spinel CdCr2O4 in Fd-3m, spins alternating (001) planes
functional: DFT (r2SCAN)
remark: doubtful
energy relative to the ferromagnetic start: 1.31 meV per Cr atom